crystal  symmetry  system  functional  result
intermetallic ZnSnBi2  I-42d, #122  Sc_Sn center, substitution level 1/8  DFT (r2SCAN)  density of states within about 0.4 eV of the Fermi level 0.212 states/eV per atom
lanthanum osmium iron silicide La2OsFeSi4  Pm, #6  -  DFT (r2SCAN)  density of states within about 0.4 eV of the Fermi level 0.529 states/eV per atom
La2Cr2C3  C2/m  -  hybrid DFT (HSE06)  density of states within about 0.4 eV of the Fermi level 0.452 states/eV per atom
intermetallic Ca2Pt3Cu  R-3m, #166  Cu_Ca (q = 0) center, 24 atoms/cell  r2SCAN+SOC  density of states within about 0.4 eV of the Fermi level 0.461 states/eV per atom
intermetallic CaMgAl4  F-43m, #216  -  DFT-PBEsol  density of states within about 0.4 eV of the Fermi level 0.540 states/eV per atom
intermetallic Ta5Nb6Pd  Immm, #71  V_Nb (q = 0) center (next to 1 Pd and 7 Ta), 24 atoms/cell  r2SCAN+D3(BJ)  density of states within about 0.4 eV of the Fermi level 1.036 states/eV per atom
HfWSi  Pnma  -  AM05  density of states within about 0.4 eV of the Fermi level 0.399 states/eV per atom
intermetallic RuCoNi2Al4  P4/mmm, #123  -  GAM  density of states within about 0.4 eV of the Fermi level 0.391 states/eV per atom; spin polarisation near the Fermi level -3.81 %; largest spin moment on one atom 0.829 μB
hafnium zirconium tantalum sulfide Hf2ZrTaS8  C2/m, #12  -  HSEsol  density of states within about 0.4 eV of the Fermi level 0.275 states/eV per atom
zirconium titanium nitride ZrTi4N2  R-3m, #166  W_Ti center (site 2 of 2), substitution level 1/16  DFT-PBEsol  density of states within about 0.4 eV of the Fermi level 0.875 states/eV per atom
zirconium tantalum carbide ZrTa4C3  P6_3/mmc, #194  Sn_Ta center (6-fold site), dopant: Sn, 12.5%  DFT (r2SCAN)  density of states within about 0.4 eV of the Fermi level 0.486 states/eV per atom
calcium titanium platinum silicide Ca2TiPt3Si4  P-4m2, #115  -  DFT (r2SCAN)  density of states within about 0.4 eV of the Fermi level 0.439 states/eV per atom